| Crystal | Space group | Theory | Calculated absorption onset relative to the band gap [eV] | Direct absorption edge (α = 10 μm⁻¹) [eV] | 589 nm absorption coefficient due to k-conserving transitions [per μm] | Ideal solar cell efficiency for a 0.5 μm thick absorber with direct absorption only [%] |
|---|---|---|---|---|---|---|
| GeSb2Se4 | #166 | r²SCAN+rVV10 shifted to the HSE06 gap | 0.38 | 1.20 | 78 | 8.8 |